{"compound": "Ge2SiC", "space_group": "#156", "system": "(11-20) facet, 3.5 Å thick", "method": "PBEsol", "surface energy γ [J/m²]": 0.5}